{"compound": "O-site N near the a-Al2O3/a-InGa3Zn2O8 interface", "system": "z = 0.2 Å into a-InGa3Zn2O8 (z = 0 at interface 1), bonding neighbors: 1 Al, 1 Ga, 1 Zn", "method": "r2SCAN", "remark": "one site in one model; the glass itself may hold the carrier; the same calculation in HSE06 missed its lab check", "defect level (0/-1) above EV of a-InGa3Zn2O8 [eV]": 1.59}
{"compound": "O interstitial near the amorphous HfO2/amorphous InGa3Zn2O8 interface", "system": "a-HfO2, 0.1 Å from interface 2, bonding 1 In + 2 O (charge +2) / 2 Ga + 1 In + 1 Zn (charge -2)", "method": "HSE06", "remark": "one site in one model; one charge is only metastable; the glass itself may hold the carrier; the defect moves or rebonds away from this site; this method missed its lab check", "defect level (0/-1) above EV of a-InGa3Zn2O8 [eV]": 2.88, "trap level (0/-1) below EC of a-InGa3Zn2O8 [eV]": -0.02, "defect level (0/-1) above EV of a-HfO2 [eV]": 2.74, "trap level (0/-1) below EC of a-HfO2 [eV]": 2.81}